First-principles data

Formula	Space group	Case	Functional	Remark	Result
divanadium nitride	#162	Sb$_\text{N}$, most stable of the symmetry-inequivalent sites, chemical-potential limits from the pure elements or the onset of spontaneous vacancies, other compounds neglected	RPBE on r2SCAN geometries	not checked against measurements	solution energy of Sb under V-rich conditions, relative to bulk Sb 5.62 eV; solution energy of Sb under N-rich conditions, relative to bulk Sb 8.17 eV
amorphous 3:1:1 indium-gallium-zinc oxide	-	In atom (bonded to 5 O; 3.56 Å from the defect) at interstitial H (charge -1; as H on metal; nearest metals In at 1.8 Å, In at 2.0 Å, Ga at 3.2 Å, Zn at 3.3 Å and Ga at 3.5 Å)	r2SCAN	not checked against measurements; a learned potential made the glass; usually not the lowest form at this charge; without the cell's charged background, about 0.2 eV higher per unit of positive charge; with the core hole its sign may differ	initial-state In 1s binding energy relative to the average for indium in the defect-free film -0.11 eV; In 1s BE shift (initial state only, same atom, defective minus pristine) -0.08 eV
bare Ir(111)	-	loss peak (mostly the antisymmetric deformation of CH3 bonded to C) in the infrared difference spectrum (after less before, reacting groups only, field normal to the surface, 20 cm-1 line width) of the step Et* + H* → C2H6 (earlier: C2H6 dissociates at a bond to H), 1.0 nm² cell	r2SCAN+rVV10	such values missed their lab check in r2SCAN+rVV10; the product may have lower forms	harmonic frequency 1435 cm⁻¹
Ag substituting for Cu at the coincidence interface of Al-terminated θ-CuAl2(001) with TiN(001)	-	one solute atom per 0.72 nm², matched at 1:4 surface cells, rotated by 0°, TiN strained by 0.3% and 0.3%	PBEsol	the same calculation in r2SCAN missed its lab check; an idealized interface, with no sites tried inside the TiN	Δ(2γ_int) per solute atom in the Rice-Wang model, solute on the CuAl$_{2}$ fracture surface (negative = embrittling) -0.13 eV
gaseous NiH(iPr-amd)	-	name: (N,N'-diisopropylacetamidinato)hydridonickel	ωB97M-V//ωB97X-D3(BJ)	-	ground-state multiplicity 3
gallium(III) nitride	-	H$_\text{i}$-Mn$_\text{Ga}$ associate, charge 0, spin 5/2, about C3v symmetry, nucleus: Ga with 4 N at 1.90 to 1.96 Å, 3.28 Å from the atom with the most spin, mean of 6 alike	HSE06	the isotropic part lacks core polarization	A$_{iso}$(⁶⁹Ga) 14.1 MHz; anisotropic part (A∥ − a$_{iso}$)/2 of the ⁶⁹Ga hyperfine interaction 0.84 MHz
CH$_{2}$CCHC* → CH$_{2}$CCC* + H* on Co/Si-terminated CoSi$_{2}$(110)	-	-	RPBE//rev-vdW-DF2	-	transition-state energy relative to the adsorbed reactant 1.11 eV
*AlHF$_{2}$ → *AlF$_{2}$ + *H on Ni$_{2}$Al$_{3}$(10$\bar{1}$1) (Al-terminated)	-	-	rev-vdW-DF2	-	stretched Al-H bond length in the TS geometry (bond breaking) 3.53 angstrom; ν$_{imag}$ of the transition state (magnitude, slab frozen) 34 cm⁻¹; transition-state net Bader charge of the adsorbate -1.50 e; ZPVE correction to the forward barrier height -0.03 eV
rhombohedral BaTiO3	R3m	Pb on Ba's site, with the pure elements as reservoirs	r2SCAN with HSE06 band edges	not checked against measurements	midgap formation energy 4.41 eV; most stable charge state with the Fermi level at midgap 0.00 e
amorphous In-Zn mixed oxide with a molar In-to-Zn ratio of 1:5	-	In atom (bonded to 5 O; 3.21 Å from the defect) at interstitial H (charge -1; as H on metal; nearest metals Zn at 1.6 Å, Zn at 1.6 Å, Zn at 2.6 Å, Zn at 2.7 Å and Zn at 2.9 Å)	HSE06 on r2SCAN geometries	such values missed their lab check, which had only other elements; a learned potential made the glass; the structure isn't a minimum in HSE06; usually not the lowest form at this charge; includes a lasting rearrangement of the glass	nuclear quadrupole interaction constant C_Q(¹¹⁵In) -220 MHz
amorphous InGaZnO$_{4}$ with a low mass density of 4.75 g cm⁻³	-	O atom (neighbours Ga at 1.85 Å (which has 4 O), In at 2.10 Å (6 O), In at 2.18 Å (3 O); 3.72 Å from the defect) at an O vacancy holding one H (charge 0; as H on metal; the missing O was bonded to 1 In, 1 Ga and 1 Zn; nearest metals In at 2.1 Å, Zn at 2.1 Å, Ga at 3.0 Å, Ga at 3.5 Å and Zn at 3.7 Å)	r2SCAN	not checked against measurements; a learned potential made the glass; this form is never the stable one in HSE06	¹⁷O isotropic hfcc -72.4 MHz; smallest-magnitude ¹⁷O A-tensor principal component -61.6 MHz; principal ¹⁷O hyperfine coupling constant of intermediate magnitude -62.1 MHz; principal ¹⁷O HFCC (largest in magnitude) -93.3 MHz
amorphous In-Zn mixed oxide with a molar In-to-Zn ratio of 1:3	-	O atom (bonded to 4 Zn; 3.85 Å from the defect) at interstitial H (charge +1; as a hydroxyl; nearest metals Zn at 2.3 Å, In at 2.5 Å, In at 2.5 Å, In at 2.7 Å and In at 2.8 Å)	LAK on r2SCAN geometries	such values missed their lab check; a learned potential made the glass	nuclear quadrupole coupling constant C_Q of ¹⁷O 1.44 MHz
β-Si$_{3}$N$_{4}$(0001) carrying 6.0 F nm⁻² and 6.0 NH nm⁻²	-	surface F atom (bonded to Si, and to Hf of the adsorbate; level with the adsorbate-free surface's top heavy atom) beside intact adsorbed HfCl4, surface coverage 0.67 nm⁻²	r2SCAN ΔSCF on r2SCAN+rVV10 geometries	its lab check passed, but had no case like this	BE(F 1s) relative to E$_{vac}$ of the surface prior to adsorption (single-line experimental calibration) 692.52 eV
clean α-Al$_{2}$O$_{3}$(0001) surface	-	gain peak (mostly the antisymmetric deformation of CH3 bonded to N; the higher in wavenumber of 2 such) in the infrared difference spectrum (after less before, reacting groups only, field normal to the surface, 20 cm-1 line width) of the step SiMe2(NMe2)2 → SiMe2(NMe2)* + NMe2*, 1.4 nm² surface cell	r2SCAN+rVV10	such values missed their lab check in r2SCAN+rVV10; other bonds also changed, which the equation doesn't show; the product may have lower forms	harmonic frequency 1504 cm⁻¹
substitutional H on an O site in amorphous indium silicon oxide (In/Si = 5/1)	-	-	r2SCAN	a learned potential made the glass; not checked against measurements; in r2SCAN it would probably ionise first at some sites	σ of the lowest single-hop energy barrier over sites, metal-bound H → hydroxyl, charge +1 0.47 eV; standard deviation over sites of the lowest single-hop migration barrier for H moving between metal atoms, charge state +1 0.51 eV
Ta$_{4}$N$_{5}$	#87	Cd$_\text{i}$	optB86b-vdW on r2SCAN geometries	not checked against measurements	solution energy of Cd relative to bulk Cd 4.30 eV
α-cristobalite SiO2(101) with 4.9 single silanols per nm²	-	band of the antisymmetric Si-O stretch of O bonded to two Si (one mode per cell) at the reacting site before the step O-SiMe3* + MgCp2 → O-Mg(C5H5)* + Si(C5H5)Me3 (earlier: SiMe3(NMe2) binds at O-H and loses NMe2 as HNMe2), 1.6 nm² cell	r2SCAN+rVV10	not checked against measurements	out-of-plane IR intensity per cell 320 km/mol
gas-phase reaction Hf(CH3O)(MeCp)2(CH3) + cyclo[OSiH2OSiH2OSiH2] → Hf(OSiH2OSiH2OSiH2CH3)(CH3O)(MeCp)2	-	second reactant: a molecular model of a siloxane ring of three Si; surface modeled: silica	r2SCAN-D4//ωB97X-D3(BJ)	not checked against measurements; part of the path wasn't followed, so the barrier may be higher	enthalpy of activation at 298 K measured from the separated reactants along the singlet path 87.3 kJ/mol
amorphous Ga2O3	-	O atom (bonded to 3 Ga; 2.80 Å from the defect) at an O vacancy holding one H (charge -1; as H on metal; the missing O was bonded to 3 Ga; nearest metals Ga at 1.7 Å, Ga at 1.7 Å, Ga at 2.0 Å, Ga at 3.3 Å and Ga at 3.3 Å)	r2SCAN	such values missed their lab check; a learned potential made the glass; metals trap two of the electrons	nuclear quadrupole coupling constant C_Q of ¹⁷O 3.58 MHz; EFG asymmetry parameter η 0.71
bare GaAs(110)	-	etch step ClF3(g) → ClF (on 1 As) + 2 F (each on 1 Ga) (ClF3 breaking its Cl-F bond), 1.35 nm² cell	r2SCAN+rVV10	a lower product lies off this path	outward supercell dipole with surface-bound products minus that of the starting surface -0.33 e Å
interstitial C at the Si-terminated NiSi$_{2}$(111)/N-terminated TiN(111) coincidence interface	-	0.88 nm² of interface per solute atom, surface cell ratio 7:12, relative rotation 10.9°, residual TiN strain -2.8% / -2.8%	PBEsol	the same calculation in r2SCAN missed its lab check; an idealized interface, with no sites tried inside the TiN; the conductor would break within itself first; the fracture surfaces are metastable	Δ(2γ_int) per solute atom in the Rice-Wang model, solute on the NiSi$_{2}$ fracture surface (negative = embrittling) -0.06 eV
reaction Co(iPr-dad)2* → Co(CH3CH(CH3)NCHCNCH(CH3)CH3)(iPr-dad)* + H* on Co/Si-terminated CoSi(100) precovered with 20.5 Co per nm²	-	1.56 nm² cell, iPr-dad: 1,4-diisopropyl-1,4-diazabutadiene	harmonic transition-state theory on rev-vdW-DF2	this method missed its lab check on clean surfaces' barriers; the surface itself rearranges; DFT didn't follow the whole path; may be too fast, as any rise to the separated fragments isn't counted	log₁₀ of the forward rate constant k$_{f}$ (s⁻¹) at 200 °C 7.0; log₁₀ of the forward rate constant k$_{f}$ (s⁻¹) at 300 °C 8.0; log₁₀ of the forward rate constant k$_{f}$ (s⁻¹) at 400 °C 8.7
the aqueous cleavage of the Si-O bond of Si(OSiH3)F2-OSiH3 (a cluster model of SiO2) by acid hydrolysis with H3O⁺	-	6 further explicit waters, etchant at 1 mol/L, associative path	ωB97M-V/SMD//B3LYP-D4	this method missed its lab check; probably too high, as the hydronium must stay beside the bond	gas-phase electronic contribution to ΔG‡ at 25 °C 3.0 kJ/mol; continuum solvation contribution to ΔG‡ at 25 °C -19.0 kJ/mol; zero-point vibrational energy (ZPVE) contribution to the Gibbs energy of activation at 25 °C 6.6 kJ/mol; thermal enthalpy correction to ΔG‡ (excluding ZPE) at 25 °C -6.2 kJ/mol; entropic contribution (−TΔS‡) to the Gibbs free energy of activation at 25 °C 71.6 kJ/mol
β-ZrF$_{4}$(100) slab	-	ligand transfer F* + B(CH3)3 → CH3* + BF(CH3)2, which hands CH3 to a top Zr atom (originally bonded to 6 F), 1.54 nm² supercell	transition-state theory on RPBE//r2SCAN+rVV10	r2SCAN+rVV10 missed its lab check on barriers; a lower path may exist	log10 of the rate in s⁻¹ at which a free site reacts over the barrier with the gas at 1 Torr, 150 °C -18.0; log10 of the rate in s⁻¹ at which a free site reacts over the barrier with the gas at 1 Torr, 250 °C -14.7; log10 of the rate in s⁻¹ at which a free site reacts over the barrier with the gas at 1 Torr, 350 °C -12.4
surface reaction SiBr$_{2}$CH$_{3}$(a) → CH$_{3}$(a) + SiBr$_{2}$(a) on ZrSi$_{2}$(021) terminated by Si (cell with c < a < b)	-	-	harmonic transition-state theory on RPBE//rev-vdW-DF2	-	log₁₀ of the forward rate constant k$_{f}$ (s⁻¹) at 200 °C -5.1; log₁₀ of the forward rate constant k$_{f}$ (s⁻¹) at 300 °C -2.0; log₁₀ of the forward rate constant k$_{f}$ (s⁻¹) at 400 °C 0.2; log₁₀(k_−1/s⁻¹), reverse step, per site with θ = 1 for each reacting adsorbate, T = 300 °C -4.6
zinc blende Al0.67Sc0.33N with Zn on 8.33% of the cation sites and Ti on 8.33% of the cation sites	-	stress-free, one quasi-random Al24Sc16Ti4Zn4N48 cell	r2SCAN	not checked against measurements	a 4.574 angstrom
the aqueous cleavage of the Ge-Si bond of GeH(OH)2-SiH3 (a cluster model of SiGe) by NH2O⁻	-	3 further explicit waters, etchant at 1 mol/L, associative path	ωB97M-V/SMD//B3LYP-D4	this method missed its lab check	E$_{elec}$(PC) rel. to isolated reactants -77.4 kJ/mol
Si3N4 on the polar faces of Al0.25Ga0.75N	-	Al atom (bonded to 3 N at 1.89 to 1.95 Å; 1.8 Å from the defect's centre; 5.8 Å into the Al0.25Ga0.75N from the interface at the metal face (0001) of Al0.25Ga0.75N) at an N vacancy (charge 0; spin moment 1 μB; 5.8 Å into the Al0.25Ga0.75N from the interface at the N face (000-1) of Al0.25Ga0.75N) in a stack	PBEsol ΔSCF on HSE06 geometries	atoms' shifts narrowly missed their lab check; one small model of the interface; the frozen core made Al's shifts 12% off in test molecules	Al 2p ΔBE, initial-state part (with defect minus without, same atom) 0.50 eV; screening part of the defect-induced Al 2p core-level shift (same atom, with vs. without the defect) -0.48 eV
gaseous InBrI	-	name: bromoiodoindium	G0W0@ωB97X-D3(BJ)//ωB97X-D3(BJ)	not checked against measurements	vertical ionization energy from occupied level 7 (counted from the HOMO, degenerate levels as one) 14.0 eV; vertical ionization energy from occupied level 8 (counted from the HOMO, degenerate levels as one) 20.9 eV; vertical ionization energy from occupied level 9 (counted from the HOMO, degenerate levels as one) 23.5 eV; vertical ionization energy from occupied level 10 (counted from the HOMO, degenerate levels as one) 25.5 eV; vertical ionization energy from occupied level 11 (counted from the HOMO, degenerate levels as one) 25.6 eV
amorphous Ga-Zn oxide (Ga:Zn = 1:2)	-	O vacancy holding one H (charge 0; with one electron trapped on metals)	HSE06 on r2SCAN geometries	not checked against measurements; a learned potential made the glass; such forms are almost never the stable ones; some sites may ionize in a larger cell; some sites aren't minima in HSE06	site-averaged root-mean-square width of the overall ESR hyperfine envelope from In, Ga and H nuclei (24 sites) 63.8 mT; rms width of the whole ESR spectrum from In, Ga and H hyperfine splittings (smallest of 24 sites) 1.4 mT; greatest overall electron spin resonance rms line width due to In, Ga and H hyperfine structure among 24 sites 133.9 mT; standard deviation (1σ) across 24 sites of the overall rms ESR linewidth from In, Ga and H hyperfine coupling 47.5 mT
cadmium(II) selenide	#186	substitutional Sb solute on the Se site at the (0001) deformation fault (I2), net charge -1 e	r2SCAN (VASP)	not checked against measurements; uncertain by about 0.01 eV from the potential step across the fault	dopant segregation energy at the site closest to the fault plane, taken from the side of the polar fault with the lower dopant energy, negative values meaning segregation is favored 0.004 eV; dopant segregation energy at the most favorable site near the fault, taken from the side of the polar fault with the lower dopant energy, negative values meaning segregation is favored -0.007 eV
Ge vacancy near the interface of HfO$_{2}$/SiO$_{2}$ on Si$_{0.75}$Ge$_{0.25}$(001) pseudomorphically strained to Si	-	4.5 Å into the Si0.75Ge0.25 from interface 4, the lower (001) face of Si0.75Ge0.25 against SiO2, at a site bonded to 1 Ge + 3 Si, Fermi level at the VBM of Si0.75Ge0.25, against Ge	r2SCAN	one site in one model; a nearby site is lower; a lower state of another sort isn't counted; not converged with the cell's size; not checked against measurements	defect formation energy in charge state +1 3.60 eV; defect formation energy in charge state -1 3.76 eV; defect formation energy in charge state -2 4.19 eV